First-principles data

Calculations on subsurface interstitial H under the stepped Mo(321) surface (the most weakly bound atom of an adsorbed layer of 14.4 H atoms/nm² (8 per cell), with the others left on the surface, most stable site up to 2.15 Å deep) with rev-vdW-DF2 yield a perpendicular height of hydrogen measured from the outermost atoms of the clean surface of -1.33 Å, a shortest H–Mo distance of 1.81 Å, a distance between H and its nearest H neighbour in the adsorbed layer of 2.41 Å and a Bader charge of the hydrogen atom of -0.50 e.

Calculations on the saddle point for H migration into the Cu(111) surface (between the most stable adsorbed and absorbed (≤ 2.15 Å deep) states of H, at 2.0 atoms/nm²) with rev-vdW-DF2 yield a perpendicular height of hydrogen measured from the outermost atoms of the clean surface of -0.38 Å, a shortest H–Cu distance of 1.64 Å and a Bader charge of the hydrogen atom of -0.24 e.

With rev-vdW-DF2, we obtain for the saddle point for H migration into the Rh(111) surface (H areal density 1.8 × 10¹⁴ cm⁻², lowest-energy subsurface site no deeper than 2.15 Å ↔ lowest-energy site at 2.15–4.3 Å depth) a perpendicular height of hydrogen measured from the outermost atoms of the clean surface of -2.12 Å, a shortest H–Rh distance of 1.67 Å and a Bader charge of the hydrogen atom of -0.09 e.

With rev-vdW-DF2, we obtain for subsurface interstitial H under the Al-terminated Al3Ta(110) surface (the most weakly bound atom of an adsorbed layer of 10.0 H atoms/nm² (7 per cell), with the others left on the surface, most stable site 2.15 to 5 Å deep) a perpendicular height of hydrogen measured from the outermost atoms of the clean surface of -3.81 Å, a shortest H–Ta distance of 1.83 Å, a shortest H–Al distance of 1.97 Å, a distance between H and its nearest H neighbour in the adsorbed layer of 4.67 Å and a Bader charge of the hydrogen atom of -1.06 e.

Calculations on one H atom replacing one Al atom 4.7 Å under the Al-terminated (001) face of theta-phase CuAl$_{2}$ (H sits at the side of the vacancy, whose formation is included) with rev-vdW-DF2 yield a perpendicular height of hydrogen measured from the outermost atoms of the clean surface of -3.59 Å, a H displacement from the ideal lattice site of 1.69 Å, a shortest H–Al distance of 1.85 Å, a Bader charge of the hydrogen atom of -0.92 e and a maximal displacement magnitude among host atoms of 0.15 Å.

Calculations on H absorbed interstitially just under the Al-terminated RuAl(100) surface (H in its lowest-energy position at 2.15–4.3 Å depth, 1.4 atoms nm⁻²) with rev-vdW-DF2 yield a perpendicular height of hydrogen measured from the outermost atoms of the clean surface of -3.65 Å, a shortest H–Ru distance of 1.68 Å, a shortest H–Al distance of 1.84 Å and a Bader charge of the hydrogen atom of -0.52 e.

Calculations on a single H-for-Si substitution 4.4 Å under the mixed Co–Si termination of CoSi(100) (H sits at the side of the vacancy, whose formation is included) with rev-vdW-DF2 yield a perpendicular height of hydrogen measured from the outermost atoms of the clean surface of -4.98 Å, a H displacement from the ideal lattice site of 1.02 Å, a shortest H–Co distance of 1.72 Å, a Bader charge of the hydrogen atom of -0.16 e and a maximal displacement magnitude among host atoms of 0.11 Å.

With rev-vdW-DF2, we obtain for H_Si in CoSi$_{2}$(111) (Si termination, depth 6.1 Å) (H sits at the side of the vacancy, whose formation is included) a perpendicular height of hydrogen measured from the outermost atoms of the clean surface of -5.52 Å, a H displacement from the ideal lattice site of 1.08 Å, a shortest H–Si distance of 1.72 Å, a shortest H–Co distance of 1.75 Å, a Bader charge of the hydrogen atom of -0.36 e and a maximal displacement magnitude among host atoms of 0.24 Å.

Calculations on hydrogen interstitial in the subsurface region of C54-TiSi$_{2}$(111) (Si-terminated) (axes a < b < c, the most weakly bound atom of an adsorbed layer of 10.3 H atoms/nm² (7 per cell), with the others left on the surface, most stable site 2.15 to 4.3 Å deep) with rev-vdW-DF2 (remark: the clean surface is partly reconstructed; the layer reconstructs the surface, and other reconstructions may be lower) yield a perpendicular height of hydrogen measured from the outermost atoms of the clean surface of -3.65 Å, a shortest H–Si distance of 1.80 Å, a shortest H–Ti distance of 1.83 Å, a distance between H and its nearest H neighbour in the adsorbed layer of 4.66 Å and a Bader charge of the hydrogen atom of -0.60 e.

With rev-vdW-DF2, we obtain for an adsorbed H atom on IrAl(110) with mixed Al–Ir termination (H coverage 2.0 atoms/nm², lowest-energy site) a perpendicular height of hydrogen measured from the outermost atoms of the clean surface of 1.44 Å, a shortest H–Ir distance of 1.63 Å and a Bader charge of the hydrogen atom of -0.10 e.

Calculations on subsurface interstitial H under the Nb(110) surface (1.6 H atoms/nm², most stable site up to 2.15 Å deep) with rev-vdW-DF2 yield a perpendicular height of hydrogen measured from the outermost atoms of the clean surface of -1.65 Å, a shortest H–Nb distance of 1.85 Å and a Bader charge of the hydrogen atom of -0.61 e.

With rev-vdW-DF2, we obtain for a single H-for-Si substitution in the top atomic layer of the Si-terminated (112) facet of tetragonal-phase WSi$_{2}$ (H sits at the side of the vacancy, whose formation is included) a perpendicular height of hydrogen measured from the outermost atoms of the clean surface of 0.22 Å, a H displacement from the ideal lattice site of 1.30 Å, a shortest H–W distance of 1.75 Å, a Bader charge of the hydrogen atom of -0.30 e and a maximal displacement magnitude among host atoms of 0.30 Å.

With rev-vdW-DF2, we obtain for the saddle-point configuration for an inward H hop at the (Ni,Si)-terminated NiSi(111) surface (axes b < a < c, 1.3 H atoms/nm², between its most stable site on the surface and that up to 2.15 Å deep) a perpendicular height of hydrogen measured from the outermost atoms of the clean surface of -0.99 Å, a shortest H–Ni distance of 1.54 Å, a shortest H–Si distance of 1.79 Å and a Bader charge of the hydrogen atom of -0.35 e.

With rev-vdW-DF2, we obtain for the TS for inward diffusion of H at Si-terminated PtSi(011) (axes b < a < c, 1.3 H atoms/nm², between its most stable site on the surface and that up to 2.37 Å deep) a perpendicular height of hydrogen measured from the outermost atoms of the clean surface of -2.20 Å, a shortest H–Pt distance of 1.74 Å and a Bader charge of the hydrogen atom of -0.02 e.

With rev-vdW-DF2, we obtain for subsurface interstitial H under the Al-terminated γ-TiAl(110) surface (indices of the four-atom cell, 1.5 H atoms/nm², most stable site 2.15 to 4.3 Å deep) a perpendicular height of hydrogen measured from the outermost atoms of the clean surface of -4.12 Å, a shortest H–Ti distance of 1.77 Å, a shortest H–Al distance of 1.82 Å and a Bader charge of the hydrogen atom of -0.97 e.

Calculations on the TS for inward diffusion of H at Si-terminated TaSi$_{2}$(10$\bar{1}$2) (H areal density 1.0 × 10¹⁴ cm⁻², lowest-energy subsurface site no deeper than 2.15 Å ↔ lowest-energy site at 2.15–4.3 Å depth) with rev-vdW-DF2 yield a perpendicular height of hydrogen measured from the outermost atoms of the clean surface of -2.77 Å, a shortest H–Si distance of 1.61 Å, a shortest H–Ta distance of 1.79 Å and a Bader charge of the hydrogen atom of -0.57 e.

Calculations on subsurface interstitial H under the Si-terminated MnP-type RhSi(011) surface (axes b < a < c, 1.3 H atoms/nm², most stable site 2.15 to 4.3 Å deep) with rev-vdW-DF2 yield a perpendicular height of hydrogen measured from the outermost atoms of the clean surface of -4.28 Å, a shortest H–Rh distance of 1.81 Å, a shortest H–Si distance of 2.24 Å and a Bader charge of the hydrogen atom of -0.09 e.

With rev-vdW-DF2, we obtain for H in place of one Sc atom 4.9 Å below the Al/Sc-terminated Al3Sc(111) surface (H sits at the side of the vacancy, whose formation is included) a perpendicular height of hydrogen measured from the outermost atoms of the clean surface of -3.43 Å, a H displacement from the ideal lattice site of 2.06 Å, a shortest H–Al distance of 1.86 Å, a shortest H–Sc distance of 2.02 Å, a Bader charge of the hydrogen atom of -0.99 e and a maximal displacement magnitude among host atoms of 0.09 Å.

With rev-vdW-DF2, we obtain for subsurface interstitial H under the ferromagnetic Co(0001) surface (H coverage of 2.1 atoms/nm², most favorable site at most 2.15 Å beneath the surface) a perpendicular height of hydrogen measured from the outermost atoms of the clean surface of -0.90 Å, a shortest H–Co distance of 1.75 Å, a Bader charge of the hydrogen atom of -0.23 e and a change in the slab's magnetic moment of -0.6 μB.

Calculations on the atomic H adsorbate on the Ru(10$\bar{1}$0) slab (H coverage 1.4 atoms/nm², lowest-energy site) with rev-vdW-DF2 yield a perpendicular height of hydrogen measured from the outermost atoms of the clean surface of 0.93 Å, a shortest H–Ru distance of 1.86 Å and a Bader charge of the hydrogen atom of -0.23 e.

With rev-vdW-DF2, we obtain for one H atom filling a monovacancy 4.4 Å beneath the Ir(111) surface (H sits at the side of the vacancy, whose formation is included) a perpendicular height of hydrogen measured from the outermost atoms of the clean surface of -4.78 Å, a H displacement from the ideal lattice site of 1.26 Å, a shortest H–Ir distance of 1.85 Å, a Bader charge of the hydrogen atom of -0.04 e and a maximal displacement magnitude among host atoms of 0.06 Å.

Calculations on atomic hydrogen occupying a subsurface interstice of aluminum/rhodium-terminated RhAl(110) (adsorbate density 10.6 H nm⁻² (8/cell), lowest-energy position of the weakest-bound atom for depths from 2.15 to 4.3 Å, remaining adsorbates on the surface) with rev-vdW-DF2 yield a perpendicular height of hydrogen measured from the outermost atoms of the clean surface of -3.00 Å, a shortest H–Rh distance of 1.65 Å, a shortest H–Al distance of 1.99 Å, a distance between H and its nearest H neighbour in the adsorbed layer of 4.24 Å and a Bader charge of the hydrogen atom of -0.39 e.

With rev-vdW-DF2, we obtain for the transition state for diffusion of H into the Al(111) surface (2.0 H atoms/nm², between its most stable site on the surface and that up to 2.15 Å deep) a perpendicular height of hydrogen measured from the outermost atoms of the clean surface of -1.24 Å, a shortest H–Al distance of 1.87 Å and a Bader charge of the hydrogen atom of -1.07 e.